When the reaction C4H11O2Si* + H* → C4H10 + H2O2Si* at a full inhibitor layer of butyltrihydroxysilane (bound by Si(nBu)(OH)3 + H* → SiC4H11O2* + H2O; 2.8 per nm²) on amorphous SiO2 with 4.1 OH/nm² (1.45 nm² surface unit cell) is calculated with transition-state theory on r²SCAN+rVV10 (remark: this method missed its lab check on layers' densities and losses; a higher saddle may lie on the way; one patch of a glass that a learned potential made; the slab has a lower form; with estimated vibrations), the log10(net TOF / s⁻¹) at 150 °C, without competing reactions is -15.3, the log10(net TOF / s⁻¹) at 250 °C, without competing reactions is -9.9, the log10(net TOF / s⁻¹) at 350 °C, without competing reactions is -6.2 and the log10(net TOF / s⁻¹) at 450 °C, without competing reactions is -3.6.